Compound; Symmetry; Case; Method; Remark; Surface energy σ [J/m^2]; expt.
Ni3Sn; Pmmn; (100) surface, 8.4 Å thin film; DFT-PBEsol; -; 1.7; -
ordered TiSi0.5Ge0.5; Pmn21; (100) surface, 7.3 Å thin film; rSCAN; doubtful: it includes the strain energy of another functional's geometry; 1.8; -
orthorhombic ZnSiN2; Pna21; (100) surface, 5.2 Å thin film; DFT-PBEsol; -; 1.9; -
In3P2As; Imm2; (010) surface, 6.3 Å film; DFT (LDA); doubtful: it includes the strain energy of another functional's geometry; 0.8; -
CaCl2; Fm-3m; (110) surface, 11.7 Å thin film; DFT-PBE; doubtful: it includes the strain energy of another functional's geometry; 0.2; -
cassiterite (SnO2); -; (001) surface, 4.8 Å thin film; revTPSS; doubtful: it includes the strain energy of another functional's geometry; 2.2; -
AgMg3; P63/mmc; (0001) surface, 9.7 Å thin film; EAM (force field); -; 0.5; -
B2 TiOs; Pm-3m; (110) surface, 6.5 Å film; DFT-PBE; doubtful: it includes the strain energy of another functional's geometry; 2.9; -
Au2CuSn3; P-3m1; (10-10) surface, 3.7 Å thin film; DFT-r2SCAN; doubtful: it includes the strain energy of another functional's geometry; 0.6; -
tetragonal SiS2; I-42d; (110) surface, 13.3 Å thin film; DFT-r2SCAN; -; 0.7; -
Mn2Sb; P4/nmm; (100) surface, 7.7 Å film; DFT-PBEsol; not the ground state; 1.4; -
FeB-type HfSi; -; (100) surface, 13.6 Å thin film; DFT-PBEsol; -; 2.7; -
BaYAs; I4/mmm; (100) surface, 4.5 Å thin film; DFT-PBE; -; 0.3; -
B20 PtAl; P213; (110) surface, 10.3 Å thin film; DFT-r2SCAN; doubtful: it includes the strain energy of another functional's geometry; 1.9; -
AgCuAl; C2/m; (100) surface, 6.6 Å thin film; DFT-PBEsol; -; 1.2; -
PdNiSn2; Pmn21; (100) surface, 7.7 Å film; PET-OMat-S (machine-learned potential); -; 1.0; -
polar orthorhombic ZrO2; -; (100) surface, 5.3 Å thin film; DFT-PBEsol; doubtful: it includes the strain energy of another functional's geometry; 1.3; ZrO2 (amorphous): mean surface energy = 0.5 J/m² (surface in air, drop solution calorimetry)
NbP2; C2/m; (100) surface, 11.6 Å thin film; PET-MAD-S 1.6 (machine-learned potential); -; 2.2; -
ordered Ga0.5In0.5Sb; P3m1; (11-20) surface, 8.8 Å thin film; AM05; doubtful: it includes the strain energy of another functional's geometry; 0.3; -
hexagonal Na3Bi; P63/mmc; (0001) surface, 14.4 Å film; PET-OMAD-S (machine-learned potential); -; 0.2; -
Al2NP; R-3m; (10-10) surface, 3.6 Å thin film; DFT-PBEsol; -; 1.3; -
NiAs-type VP; -; (10-10) surface, 10.9 Å thin film; DFT (LDA); doubtful: it includes the strain energy of another functional's geometry; 2.0; -
Au2AgSn; P-6m2; (11-20) surface, 6.3 Å film; rev-vdW-DF2; doubtful: it includes the strain energy of another functional's geometry; 0.8; -
LaAgOS; P4/nmm; (100) surface, 4.0 Å thin film; DFT-PBEsol; -; 0.8; -
CoWP; Pnma; (001) surface, 6.7 Å film; DFT-PBE; -; 2.5; -
pyrite-type PtP2; Pa-3; (001) surface, 11.4 Å thin film; DFT-PBEsol; -; 1.7; -
ZrSiC2; P63mc; (11-20) surface, 5.0 Å thin film; PET-OMAD-S (machine-learned potential); -; 1.6; -
CrB4; Immm; (110) surface, 9.6 Å film; DFT (LDA); doubtful; 2.8; -
Cd2HgS2Te; P3m1; (11-20) surface, 8.6 Å thin film; DFT (LDA); doubtful: it includes the strain energy of another functional's geometry; 0.3; -
CsCl-type CoFe; -; (110) surface, 8.0 Å thin film; WC; doubtful: it includes the strain energy of another functional's geometry; 2.8; -
GaAl2P3; P3m1; (11-20) surface, 5.8 Å thin film; DFT-PBEsol; -; 1.0; -
TiIrSi2; Pmc21; (010) surface, 14.0 Å thin film; PET-OMat-S (machine-learned potential); -; 1.4; -